DFT results

low-k OSG Si-O scission by HF with H₃PO₄ (aqueous, cluster model Si(OSiH₃)₂(CH₃)-OSiH₃), associative route in 1 M pre-associated etchant with 3 extra explicit solvent waters by ωB97M-V/SMD//B3LYP-D4 (remark: this method missed its lab check) => ΔG‡ component at 25 °C from the electronic energy in vacuum -33.3 kJ mol⁻¹, continuum solvation correction ΔΔG_solv to the free-energy barrier at 25 °C 37.0 kJ mol⁻¹, ZPE contribution to ΔG‡ at 25 °C 10.0 kJ mol⁻¹, finite-temperature enthalpy correction to the Gibbs free energy barrier (without ZPVE) at 25 °C -1.9 kJ mol⁻¹, activation entropy term −TΔS‡ at 25 °C 62.6 kJ mol⁻¹